Ta3MoNi2 (Fmm2) | r²SCAN | magnetization M: 0.00 μB/atom
NiPtO3 (Cmmm) | r²SCAN+U | formation enthalpy: -0.90 eV per atom
Ba2MnSiO6 (C2/c) | r²SCAN+U (remark: the magnetic order is undecided) | magnetization M: 0.30 μB/atom
FeRhAs4 (P2/m) | r²SCAN | maximum on-site magnetic moment: 1.04 μB | saturation magnetic polarisation Js: 0.00 T | absolute value of the spin polarization at EF: 0.0 % | energy of the lowest non-ferromagnetic order relative to the ferromagnetic state: -8 meV per magnetic atom
EuMgAlO4 (R3m) | PBEsol with Hubbard-I f levels | theoretical Hubbard-I band gap, where it vanishes or is determined by a 4f level: 3.6 eV
NaMn2N3 (C2) | r²SCAN (remark: the magnetic order is undecided) | magnetization M: 0.00 μB/atom
hexagonal Laves phase ZrMn2 | GGA-PBE | theoretical density: 7.75 g/cc | ΔE vs. competing phases: -74 meV atom⁻¹ | cohesive energy of the solid: 4.85 eV per atom | electronic DOS g(EF): 1.17 per eV per atom
CuGaI4 (I-4) | r²SCAN | theoretical density: 4.69 g/cc | ΔE vs. competing phases: -32 meV atom⁻¹ | cohesive energy of the solid: 2.44 eV per atom
La3MnSb5 (P6_3/mcm) | r²SCAN+rVV10 | magnetization M: 0.42 μB/atom
Sr6Ni2O9 (I4/m) | r²SCAN+U | magnetization M: 0.00 μB/atom
Tl2HfO2F2 (Cmmm) | HSE | theoretical band-gap energy: 3.88 eV
Ta6Te2Se (Pmmn) | r²SCAN+rVV10 | theoretical density: 12.60 g/cc | ΔE vs. competing phases: 2 meV atom⁻¹ | cohesive energy of the solid: 6.76 eV per atom | electronic DOS g(EF): 0.68 per eV per atom